At the DFT (LDA) level, a (0001)-oriented surface of 2H-gold (film thickness 9.6 Å) (remark: doubtful) shows a density of states within about 0.2 eV of the Fermi energy of 0.299 states/eV per atom.

According to DFT-PBEsol, Sc2AlGaO6 (Cm) (remark: doubtful) has a reciprocal of the direction-averaged inverse hole effective mass of 2.223 m₀.

According to DFT-PBEsol, a (001)-oriented surface of CuAl4 (#71) (film thickness 21.1 Å) has a surface energy of 1.03 J m⁻².

At the DFT-PBEsol level, Ag substituting for Mg in MgPbO3 (R3c) (25% Ag) shows a computed widest DOS gap near the Fermi level EF of 0.766 eV and a computed energy gap between occupied and unoccupied states of 0.000 eV.

At the DFT-PBEsol level, a (110)-oriented surface of chalcopyrite copper indium diselenide (film thickness 10.2 Å) shows a surface energy of 0.41 J m⁻².

At the DFT-PBE level, a (001)-oriented surface of CrB-type strontium monosilicide (#63) (film thickness 16.2 Å) shows a computed energy gap of 0.00 eV.

At the DFT-PBE level, Li4Ga2AlInO8 (#5) shows a computed energy gap of 2.83 eV.

At the DFT-PBEsol level, a (11-20)-oriented surface of Al3As2Sb (#156) (film thickness 6.2 Å) shows an avg. NN distance rNN of 2.486 Å, a separation of the film's two opposite outermost atomic planes of 4.971 Å and a minimum interatomic distance of 2.431 Å.